Sr₄Mg₃Hg (No. 229) | r²SCAN | net magnetic moment μ: 0.00 μB per atom
Hg₃V₂O₈ (No. 2) | r2SCAN+rVV10 | net magnetic moment μ: 0.00 μB per atom
RbLa2PaO6 (P-3m1) | r²SCAN | net magnetic moment μ: 0.00 μB per atom
RbNa2PO4 (I-42m) | r2SCAN+rVV10 | net magnetic moment μ: 0.00 μB per atom
BaCdGe (No. 194) | r²SCAN | net magnetic moment μ: 0.00 μB per atom
Hf3W2NiSi3 (Amm2) | r²SCAN | net magnetic moment μ: 0.00 μB per atom
beta-InSe | r2SCAN+rVV10 | net magnetic moment μ: 0.00 μB per atom
BaZnGeSe₄ (No. 23) | r²SCAN | net magnetic moment μ: 0.00 μB per atom
SrMgH4 (Cmc21) | optB86b-vdW | net magnetic moment μ: 0.00 μB per atom
HgHCO₃ (No. 12) | HSE06+D3 | net magnetic moment μ: 0.00 μB per atom
C14 Laves phase BaMg₂ | r²SCAN | net magnetic moment μ: 0.00 μB per atom
PbSn₂Cl₆ (No. 62) | r2SCAN+rVV10 | net magnetic moment μ: 0.00 μB per atom
RbHg₂AsBr₂ (No. 115) | r²SCAN | net magnetic moment μ: 0.00 μB per atom
BaTaTe₃ (No. 194) | r2SCAN+rVV10 | net magnetic moment μ: 0.00 μB per atom
YPtI (R-3m) | r2SCAN+rVV10 | net magnetic moment μ: 0.00 μB per atom
MnCuAl₂ (No. 123) | r²SCAN | net magnetic moment μ: 0.00 μB per atom